First-principles data

Sr$_{6}$CSeCl$_{6}$ (P4/mmm), fixed Sr$_{6}$CTeCl$_{6}$ cell by DFT (PBEsol) => calculated band gap E$_{g}$ 0.00 eV
scheelite lutetium orthovanadate, ε$_{biax}$ = +0.8% in the (001) plane by HSE06 hybrid DFT => calculated band gap E$_{g}$ 4.28 eV [observed: unstrained LuVO4 (I41/amd): band gap 3.8 eV (single crystal)]